LaMg (space group Pm-3m, cubic), constrained to the MgY lattice
functional: DFT-PBEsol
mean distance to the nearest neighbour: 3.255 Å
mean distance from the La site to its 8 nearest neighbours: 3.255 Å